[r2SCAN+rVV10] fluorinated (001) surface of monoclinic HfO2 with a bridging F coverage of 7.6 nm⁻², surface Hf atom (bonded to 5 O and 2 F, and to F of the adsorbate; 1.5 Å below the adsorbate-free surface's top heavy atom) beside intact adsorbed MoF6, coverage 0.95 per nm² (remark: one of several forms of this termination; the surface is metastable, as it has a lower form; partly dissociated, with a bond stretched by over 18%; at best metastable, as a reacted form is lower): shortest Hf–O bond = 2.02 Å, Hf-O bond length (max) = 2.26 Å, shortest Hf–F bond = 2.06 Å, Hf-F bond length (max) = 2.13 Å, length of the Hf-F bond to the adsorbed species = 2.43 Å